Simulation summary

At the r2SCAN+rVV10 level, In5AsP2SO2 (Pmm2) (remark: doubtful: the cell and its end members may not have kept one structure) shows a mixing energy relative to In5As3SO2 and In5P3SO2 in the Pmm2 structure of 0.619 meV atom⁻¹.